| Crystal | Space group | Case | Theory | Remark | Surface energy [J/m²] |
|---|---|---|---|---|---|
| cubic RuMg$_2$H$_6$ | Fm$\bar{3}$m | (111) facet, t$_{film}$ = 11.4 Å | HSE12 | doubtful: it includes the strain energy of another functional's geometry | 0.50 |
| tetragonal CuPt$_4$Nb$_5$ | P4/mmm | (110) facet, t$_{film}$ = 7.9 Å | PBEsol | - | 2.60 |